DFT results

Task: estimate the r2SCAN+rVV10 result for monoclinic (P21/c) ZrO2 with B on 6.25% of the cation sites and compensating vacancies on 1.56% of the O sites (stress-free, one quasi-random Zr30B2O63 cell) (remark: not checked against measurements).
Answer: Hill bulk modulus, B<sub>H</sub> 201 GPa and Hill shear modulus, G<sub>H</sub> 88 GPa

Q: What does r2SCAN-D4//ωB97X-D3(BJ) give for the ionizing collision of an electron with a free IrH<sub>2</sub>F molecule producing IrHF + H⁺ + 2e (remark: not checked against measurements; a ground state's spin is unsure)?
A: The 0 K thermochemical threshold energy is 16.83 eV.

Q: What does r2SCAN-D4//ωB97X-D3(BJ) give for the exchange reaction HfF<sub>4</sub>(g) + Al(C<sub>2</sub>H<sub>5</sub>)<sub>3</sub>(g) → Hf(C<sub>2</sub>H<sub>5</sub>)F<sub>3</sub>(g) + Al(C<sub>2</sub>H<sub>5</sub>)<sub>2</sub>F(g) (remark: not checked against measurements; one step's saddle wasn't found in DFT)?
A: The relative enthalpy ΔH of the singlet TS in step 2 of 2 at 298 K (separated reactants as zero) is -49.1 kJ/mol.

Q: What does HSE06//r2SCAN+rVV10 give for the removal of one surface atom as ZnF2(g) on fluorine-terminated wurtzite ZnO(0001) with 5.6 F/nm² in bridging sites, after HF adsorption at 7.4 molecules/nm² (1.08 nm² surface cell) (remark: not checked against measurements; a rebuilt layer, which a real surface needn't reach; an upper bound; the polar slab has an unscreened field)?
A: The removal energy at the easiest site found, with any ligands taken from the surface is 2.63 eV.

Q: What does B3LYP-D4/C-PCM give for the first transition state in the aqueous cleavage of the Nb-N bond of NbO(OH)2-NHNbO(OH)2 (a cluster model of the oxidised surface of a nitride of Nb) by H2O2 (keeping its O-O bond) (3 further explicit waters, etchant at 1 mol/L, a path on which the metal first binds the new group; at this point: Nb-O forms)?
A: The internuclear distance of the scissile Nb–N bond to the leaving group is 2.260 Å, the imaginary frequency magnitude is 83 1/cm, the Nb-O distance (forming bond) is 3.215 Å and the angle between the incoming and leaving groups at the reaction center is 94 °.

Task: estimate the r2SCAN+rVV10 result for the reaction Si3H8(g) → SiH(SiH3)2* + H* (dissociative adsorption) at neighbouring atoms of two dimers in one row (bare Si and bare Si) on clean Si(001)-2×1 (2.36 nm² cell) (remark: not checked against measurements).
Answer: reactant adsorption energy (negative if bound) -0.75 eV

Q: What does RPBE//r2SCAN+rVV10 give for gaseous GaF2(C2H5) (remark: only r2SCAN+rVV10 has a lab check's verdict)?
A: The E(dimer) − 2E(monomer), per dimer is -1.12 eV.

Task: estimate the PBE0-D3(BJ) result for the gas-phase reaction Cr(thd)3 → Cr(thd)2 + thd (thd: 2,2,6,6-tetramethyl-3,5-heptanedionato).
Answer: length of the Cr-O bond to the dissociating ligand before dissociation 1.962 Å, sum of Wiberg-Mayer bond orders to the leaving ligand 0.80, atoms-in-molecules (AIM) charge on the leaving ligand in the reactant -0.65 e and vertical bond dissociation energy, electronic energy only 504 kJ/mol

Task: estimate the PBE0-D3(BJ)/SMD//B3LYP-D4 result for neutral aqueous hydrolysis of SiF<sub>3</sub>–OSiF<sub>3</sub> (a cluster mimicking SiO<sub>2</sub>) at the Si–O bond (associative reaction in pure water with 3 more waters included explicitly) (remark: this method missed its lab check).
Answer: Gibbs energy of activation at 25 °C taken as the largest increase from the reactants or any preceding minimum on or off the reaction path 24.2 kJ/mol and log10 of the Eyring rate constant per bond (s⁻¹) in pure water at 25 °C 8.6

Q: What does rev-vdW-DF2 give for SiI<sub>4</sub> adsorbed on C54-TiSi<sub>2</sub>(111) with Si termination?
A: The shortest I–Ti bond length between adsorbate and surface is 3.04 Å and the r<sub>max</sub>(I–Si), adsorbate-internal bonds is 2.58 Å.

Task: estimate the r2SCAN-D4//ωB97X-D3(BJ) result for the gas-phase dissociative ionization e⁻ + SiMe2Et → SiMeEt⁺ + CH3 + 2 e⁻ (remark: not checked against measurements).
Answer: 0 K thermochemical threshold energy 10.15 eV

Task: estimate the ωB97M-V//ωB97X-D3(BJ) result for the gas-phase dissociation La(iPr-fmd)⁻ → La + iPr-fmd⁻ (iPr-fmd: N,N'-diisopropylformamidinato) (remark: not checked against measurements; an atom's spin-orbit lowering may be too small).
Answer: energy change on dissociation at 0 K 2.73 eV

Q: What does PBEsol ΔSCF on r2SCAN+rVV10 geometries give for a surface Hf atom (bonded to 6 O, and to Cl of the adsorbate; 1.3 Å below the adsorbate-free surface's top heavy atom) beside reacted Si(nPr)Cl3 (split into C3H7Cl2Si (on O) and Cl (on Hf)) on am-HfO<sub>2</sub> with a surface OH concentration of 6.7 per nm² (at a coverage of 0.84/nm²) (remark: its lab check passed, but had no case like this; one small patch, and a learned potential made the glass; its calibration, in a metal, may not carry over; other products may be lower; less sure for a transition metal in a compound)?
A: The Hf 4f7/2 binding energy (referenced to the vacuum level of the adsorbate-free surface, calibrated to one measured line) is 21.03 eV.

Task: estimate the rev-vdW-DF2 on r2SCAN+rVV10 geometries result for the reaction Zr-O + H2O → Zr-OH + H-O of one molecule with one Zr-O bond in amorphous Zr2Al2O7 (at one 2.06 Å bond picked as typical, with the attacked Zr bonded to 8 O, and the leaving O to 3 Zr at angles of 111° and 121° to the bond) (remark: barely checked against measurements; a learned potential made the glass; other bonds change too; probably about 0.2 eV too low, to judge by coupled cluster on molecules; the search is unsure in glasses with a metal; the highest of 2 saddles; the attacked bond doesn't fully break; a higher saddle may lie on the way).
Answer: TS energy (relative to the isolated molecule and bare glass) 2.02 eV

Q: What does r2SCAN+rVV10 give for the reaction H* + H* → H2(g) (recombinative desorption) at two neighbouring top atoms (Si-H and Si-H) on H-covered (0001) surface of 4H-SiC (0.98 nm² surface cell) (remark: this method missed its lab check on barriers; a spin crossing wasn't calculated)?
A: The ΔE‡ is 3.16 eV and the overall activation energy, largest rise from any state to a later one, with desorption included is 3.17 eV.

Task: estimate the r2SCAN + SOC result for O6 Rb1 Te2 (Fd-3m) (r2SCAN-relaxed structure) (remark: its Fermi surface is small, so slight doping could change this greatly).
Answer: v<sub>F</sub> (Fermi-surface average) 5.95 ×10⁵ m/s

Task: estimate the rev-vdW-DF2 result for the reaction Ru(PhEt)(chd)* → Ru(cyclo[CH2CHCHCHCHCH])(PhEt)* + H* on Ru(0001) precovered with 5.0 O per nm² (1.59 nm² cell, PhEt: ethylbenzene, chd: 1,3-cyclohexadiene) (remark: this method missed its lab check on clean surfaces' barriers; any barrier to entering the layer is left out).
Answer: apparent activation energy relative to the gas-phase reactant -0.37 eV

Q: What does DFT-r2SCAN give for C on O's site next to C on O's site in HfZrO4 (Pc) (polar orthorhombic phase, Hf and Zr in alternate (001) planes, charge +2, at a 3-fold site of O, C1 symmetry, atom: the other of the defect's two C, with 1 C, 2 Hf and 1 Zr as neighbours)?
A: The Einstein frequency along the stiffest axis (all other atoms fixed) is 1357 1/cm, the Einstein wavenumber along the intermediate principal axis (all other atoms fixed) is 527 1/cm and the Einstein wavenumber along the softest principal axis (all other atoms fixed) is 309 1/cm.

Q: What does DFT-r2SCAN give for the Cu-Cu contact between fcc (111) faces with interfacial O at 45.2 at/nm² (from bottom to top, no twist between close-packed directions, aligned leads) (remark: an idealized interface; a lower structure may exist)?
A: The ⟨q<sub>Bader</sub>⟩ of interlayer O is -1.12 e and the nearest-neighbour O–Cu spacing (minimum) is 1.80 Å.

Q: What does HSE06 ΔSCF on r2SCAN geometries give for a magnesium monovacancy adjacent to an oxygen monovacancy (VMg–VO) in Mg1 O1 (charge -2, atom: Mg with 5 O at 2.13 Å, 2.1 Å from the defect) (remark: such values missed their lab check, which had only other elements; the frozen core may make Mg's shifts 10 to 20% too large)?
A: The Mg 2p binding energy shift with respect to the pristine bulk is -1.26 eV.

Q: What does rev-vdW-DF2 give for Mo(CH<sub>3</sub>C(O)CC(CH<sub>3</sub>)O)* on Mo(110)?
A: The shortest Mo-Mo bond length at the adsorbate/surface interface is 2.36 Å, the shortest C–Mo bond length between adsorbate and surface is 2.23 Å, the shortest O–Mo bond length between adsorbate and surface is 2.11 Å, the longest C-C bond length in the adsorbate is 1.51 Å, the internal Mo-O bond length of the adsorbate is 2.02 Å and the r<sub>max</sub>(C–O), adsorbate-internal bonds is 1.41 Å.

Task: estimate the DFT (LDA) result for polar orthorhombic (Pca21) ZrO2 with Se on 6.25% of the anion sites (cell and ions relaxed to zero stress, Zr<sub>32</sub>O<sub>60</sub>Se<sub>4</sub> cell, single-domain state, 1 along the long axis, 3 along P measured from the fluorite phase) (remark: not checked against measurements).
Answer: elastic modulus C44 54 GPa, elastic modulus C55 80 GPa and elastic modulus C66 106 GPa

Q: What does DFT-r2SCAN give for interstitial H in amorphous InGaZnO4 of low density (5.24 g/cm³) (charge -1, with H bonded to Ga at 1.57 Å, and 2.40 Å from the nearest O) (remark: a learned potential made the glass; this method's wavenumbers just missed their lab check)?
A: The highest harmonic vibrational frequency of H is 1899 1/cm and the net Bader charge of H is -0.41 e.

Task: estimate the r2SCAN+rVV10 result for the coherent interface of Rh(111) with Ru(0001) (coincidence lattice with 1:1 surface cells, θ = 0°, ε(Ru) = -0.6%, -0.6%) (remark: the same calculation in r2SCAN missed its lab check; an idealized interface).
Answer: interfacial work of adhesion 5.93 J m⁻²